Simulation summary

formula; space group; case; functional; remark; result
*SiClN(CH3)2 → *N(CH3)2 + *SiCl on the Si-terminated (111) facet of NiSi2; -; -; harmonic transition-state theory on r²SCAN+rVV10//rev-vdW-DF2; the same calculation in rev-vdW-DF2 missed its lab check on barriers; "log10 of the forward rate constant in s⁻¹ (200 °C) 8.5; log10 of the forward rate constant in s⁻¹ (300 °C) 9.4; log10 of the forward rate constant in s⁻¹ (400 °C) 10.1; log10 of the backward rate constant in s⁻¹ (300 °C, per site at unit coverages) 10.5"
Ru(EtCp)2 adsorbed on bare monoclinic HfO2(-111); -; coverage 0.76 × 10¹⁴ cm⁻², molecular state; RPBE-D3//r²SCAN+rVV10; not checked against measurements; adsorption energy (negative if bound) -1.00 eV
the aqueous cleavage of the Ge-H bond of GeH2(GeH3)-H (a cluster model of germanium) by F⁻; -; 3 further explicit waters, etchant at 1 mol/L, direct path with no adduct; LC-ωPBE-D3(BJ)/SMD//B3LYP-D4; this method missed its lab check; "Gibbs energy of the reactant complex relative to the separated reactants (25 °C) 33.1 kJ/mol; Gibbs energy of the transition state relative to the separated reactants (Ge-F forms, Ge-H breaks and H transfer, 25 °C) 180.3 kJ/mol; Gibbs energy of the product complex relative to the separated reactants (25 °C) 61.7 kJ/mol"
amorphous SiO2 with 4.1 OH/nm²; -; "reaction O-H* + O-TaCl4* → (O)2TaCl3* + HCl (later ligand exchange; following O-H* + TaCl5 → O-TaCl4* + HCl; the grafted Ta is bonded to one O and one OH of the surface), lateral cell area of 1.45 nm²"; ωB97M-V//r²SCAN+rVV10; "r2SCAN+rVV10 missed its lab check on barriers; a higher saddle may lie on the way; one patch of a glass that a learned potential made; the saddle may be that of another motion"; "activation barrier 0.49 eV; reverse barrier (from the adsorbed products) 0.09 eV; overall barrier (largest rise from any state to a later one, desorption included) 0.83 eV"
Fe–Se pair (neutral atoms, isolated); -; lowest state found, E(AB) − E(A) − E(B); scalar-relativistic r²SCAN; not checked against measurements; "interaction energy (0.6 Å apart) 791.0 eV; interaction energy (0.7 Å apart) 468.2 eV; interaction energy (0.8 Å apart) 280.8 eV; interaction energy (0.9 Å apart) 169.2 eV; interaction energy (1 Å apart) 101.6 eV; interaction energy (1.1 Å apart) 62.68 eV"
Au; Fm-3m; Ag on Au's site at the coherent twin boundary on (111); RPBE on rescaled r²SCAN geometries (VASP); not checked against measurements; "segregation energy (on the site nearest the fault plane, negative if bound) -0.001 eV; segregation energy (on the lowest site near the fault, negative if bound) -0.001 eV"
electron-impact ion-pair formation from gas-phase Ru(OAc)3 yielding Ru(OAc)2⁺ and OAc⁻; -; -; r²SCAN-D4//ωB97X-D3(BJ); not checked against measurements; thermochemical threshold energy at 0 K 8.02 eV
amorphous ternary oxide containing gallium and zinc in a mole ratio of 1 to 2; -; "Zn atom (neighbours O at 1.89, 1.94, 1.95 and 1.96 Å; nearest metal Ga at 3.06 Å; 3.94 Å from the defect) at an O vacancy holding one H (charge 0; as H on metal; the missing O was bonded to 3 Ga; nearest metals Ga at 1.7 Å, Ga at 1.9 Å, Ga at 2.1 Å, Zn at 2.6 Å and Zn at 3.4 Å)"; LAK on r²SCAN geometries; "not checked against measurements; a learned potential made the glass; it may ionize in a larger cell; the isotropic part lacks core polarization; this form is never the stable one in HSE06"; "isotropic ⁶⁷Zn hyperfine coupling 10.3 MHz; principal ⁶⁷Zn hyperfine value (smallest in size) 9.5 MHz; principal ⁶⁷Zn hyperfine value (middle in size) 9.6 MHz; principal ⁶⁷Zn hyperfine value (largest in size) 11.7 MHz"
aqueous-phase reaction of HF, aided by H3O⁺, with the silicon nitride model compound Si(NHSiH3)2(NH2)-NH2 to break the Si–N bond; -; extra explicit H2O: 3, etchant: 1 mol/L, preassociated, mechanism: associative; DLPNO-CCSD(T)/CBS//B3LYP-D4 plus ωB97M-V/SMD solvation; "this method missed its lab check; in ωB97M-V/SMD it lies below a neighboring minimum, so is no barrier from that side"; Gibbs energy of the second transition state relative to the separated reactants (2 H transfers, 25 °C) -57.7 kJ/mol
scission of surface-bound CH3C(O)NC into surface-bound CH3CO and CN on Ru(0001); -; -; harmonic transition-state theory on optB88-vdW//rev-vdW-DF2; the same calculation in rev-vdW-DF2 missed its lab check on barriers; "log10 of the forward rate constant in s⁻¹ (200 °C) 2.8; log10 of the forward rate constant in s⁻¹ (300 °C) 4.5; log10 of the forward rate constant in s⁻¹ (400 °C) 5.8; log10 of the backward rate constant in s⁻¹ (300 °C, per site at unit coverages) 3.7"
aluminium nitride (AlN); P63mc, hexagonal; ordered C-for-N substitution (1 per 8 N sites), wurtzite structure, neutral Al8N7C cell of symmetry Cm, in tension along [0001], other stresses relaxed; r2SCAN; the cell distorts with no load, and only one orientation of that was followed; "magnetic moment (per 16-atom cell, at 0% tensile strain) 1 μB; magnetic moment (per 16-atom cell, at 1% tensile strain) 1 μB; magnetic moment (per 16-atom cell, at 2.5% tensile strain) 1 μB; magnetic moment (per 16-atom cell, at 3.1% tensile strain) 1 μB"
the gas-phase dissociation Mo(O)MeCl → MoOCl + CH3; -; -; PBE0-D3(BJ)//ωB97X-D3(BJ); not checked against measurements; bond dissociation energy at 0 K 2.76 eV